Calculated properties

When cubic caesium cadmium bromide is calculated with PBEsol+D3, the Poisson's ratio (Hill) is 0.294, the polycrystalline P-wave velocity is 3.355 km s⁻¹, the polycrystalline shear wave velocity is 1.813 km s⁻¹ and the elastic Debye temperature θ_D is 188.9 K.
When Tl2LiScF6 [Fm-3m] (at 6 GPa) is calculated with PBE, the Poisson's ratio (Hill) is 0.343, the polycrystalline P-wave velocity is 3.919 km s⁻¹, the polycrystalline shear wave velocity is 1.918 km s⁻¹ and the elastic Debye temperature θ_D is 267.8 K.
We ran PBEsol on IrBi3 [Im-3] and found that its Poisson's ratio (Hill) is 0.286, its polycrystalline P-wave velocity is 3.458 km s⁻¹, its polycrystalline shear wave velocity is 1.891 km s⁻¹ and its elastic Debye temperature θ_D is 206.2 K.
When NbCo2 [Fd-3m] is calculated with PBEsol, the Poisson's ratio (Hill) is 0.286, the polycrystalline P-wave velocity is 6.748 km s⁻¹, the polycrystalline shear wave velocity is 3.697 km s⁻¹ and the elastic Debye temperature θ_D is 532.6 K. In the lab, it shows a Debye temperature of 495 K (MgCu2 type, calorimetric, extrapolated to 0 K).